Simulation summary

formula  space group  case  method  result
V6SnGe  Pm-3  -  HSE06 hybrid DFT  density of states within about 0.4 eV of the Fermi level 0.893 states/eV per atom; highest zone-centre vibration of the computed cell 285.0 cm⁻¹; energy of mixing from V3Sn and V3Ge in the Pm-3n structure 24.10 meV/atom
MgZn  Cmmm  -  DFT-LDA  density of states within about 0.4 eV of the Fermi level 0.316 states/eV per atom; Drude plasma energy (mean over directions) 7.980 eV; resistivity times mean free path, ρλ (mean over directions) 9.207 10⁻¹⁶ Ω m²
Ba2Rh2Si3Ge3  C2  -2.25% uniaxial strain along [001]  r2SCAN meta-GGA  lowest optical phonon at the zone centre (negative if imaginary) 78.75 cm⁻¹
CaIrSn  P4/nmm  -  rev-vdW-DF2  volume 23.5 Å³/atom